Computed values

HSE06 on r2SCAN geometries gives an In atom (bonded to 4 O and 1 H; to 5 O without the defect; 2.07 Å from the defect) at an O vacancy holding one H (charge +1; as H on metal; the missing O was bonded to 1 In, 1 Ga and 1 Zn; nearest metals Zn at 1.8 Å, In at 2.2 Å, Ga at 2.7 Å, Zn at 3.3 Å and Zn at 3.7 Å) in amorphous multicomponent oxide with In, Ga and Zn cations in a mole ratio of 1:3:2 (remark: such values missed their lab check, which had only other elements; a learned potential made the glass; the sign means little, as η is near 1) a quadrupole coupling C_Q of ¹¹⁵In of -288 MHz.

HSE06-D3(BJ)//r2SCAN+rVV10 predicts that the etch step Cl2(g) → Cl (on its neighbour Ge) + Cl (on the site's own Ge), with the surface's Ge-Ge (the named bond) parted (the first reaction of Cl2 near the Ge-Ge back bond of (*Ge)2GeCl2; once the site has reacted with 1 Cl2) on Ge(100)-(2×1), with one Cl on each dimer atom (1.28 nm² cell) (remark: not checked against measurements; includes the strain of a crowded layer) has an adsorption energy before reaction (negative if bound) of -0.23 eV and a reaction energy (from the separated reactants to the product) of -2.10 eV.